{"compound": "Ta-doped 2H-WSe2 (P63/mmc, 12.5% of W sites substituted, 2.0×10²¹ cm⁻³)", "system": "layered crystal in bulk form, neutral dopant superlattice, r2SCAN+rVV10 cell parameters of the undoped host, SOC excluded", "method": "HSE06 on r2SCAN+rVV10 geometries", "remark": "not checked against measurements; unreliable, as the coarse k-mesh may polarize the carriers falsely", "valence band edge spin splitting (minority minus majority) [eV]": 0.152, "minority-spin CBM minus majority-spin CBM [eV]": 0.018}
{"compound": "hexagonal GaN (P63mc) with Pb substituting for 6.25% of the Ga atoms (2.7×10²¹ cm⁻³)", "system": "non-SOC calculation, ordered array of neutral impurities, host at its undoped r2SCAN lattice constants", "method": "HSE06 on r2SCAN geometries", "remark": "not checked against measurements; unreliable, as the coarse k-mesh may polarize the carriers falsely; its carriers are neither clearly free nor bound", "valence band edge spin splitting (minority minus majority) [eV]": 0.122}